{"formula": "gas-phase dissociative electron attachment e⁻ + ZnMe(NHMe) → Zn(NHMe)⁻ + CH3", "xc": "B2GP-PLYP-D3(BJ)//ωB97X-D3(BJ)", "remark": "not checked against measurements", "thermochemical threshold Eth(0 K) [eV]": 1.97}
{"formula": "dissociative electron ionisation of an isolated SnH2(CO) molecule into SnH(CO)⁺, atomic hydrogen and 2 outgoing electrons", "xc": "PBE0-D3(BJ)//ωB97X-D3(BJ)", "remark": "not checked against measurements", "thermochemical threshold Eth(0 K) [eV]": 9.62}